{"formula": "monoclinic Ag₃Cu₃In₂", "sg": "Pm, #6", "xc": "r2SCAN", "density of states within about 0.2 eV of the Fermi level [states/eV per atom]": 0.287}
{"formula": "Pb2HfRuO6", "sg": "Fm-3m", "case": "+1.5% uniaxial strain along [110]", "xc": "PBEsol", "density of states within about 0.2 eV of the Fermi level [states/eV per atom]": 0.303, "spin polarisation near the Fermi level [%]": -77.87, "largest spin moment on one atom [μB]": 1.358, "energy relative to the unstrained cell [meV/atom]": 1.596, "uniaxial stress, positive in tension [GPa]": 2.780}
{"formula": "tetragonal InH₂F", "sg": "P4/mmm, #123", "case": "+0.75% uniaxial strain along [001]", "xc": "PBEsol", "density of states within about 0.2 eV of the Fermi level [states/eV per atom]": 0.069, "energy relative to the unstrained cell [meV/atom]": 0.559, "uniaxial stress, positive in tension [GPa]": 1.640}
{"formula": "monoclinic VMnB₈", "sg": "P2/m, #10", "xc": "PBE", "remark": "doubtful", "density of states within about 0.2 eV of the Fermi level [states/eV per atom]": 0.158}
{"formula": "tetragonal PbBi", "sg": "P4/mmm, #123", "xc": "WC", "density of states within about 0.2 eV of the Fermi level [states/eV per atom]": 0.534, "mean Fermi velocity [10⁵ m/s]": 10.98}
{"formula": "AgAl", "sg": "R-3m", "xc": "LAK", "density of states within about 0.2 eV of the Fermi level [states/eV per atom]": 0.310}
{"formula": "trigonal InHgB₂C₂", "sg": "P3̄m1, #164", "xc": "r2SCAN+rVV10", "density of states within about 0.2 eV of the Fermi level [states/eV per atom]": 0.279}
{"formula": "α-titanium", "sg": "P6₃/mmc, #194", "xc": "LDA", "density of states within about 0.2 eV of the Fermi level [states/eV per atom]": 1.067}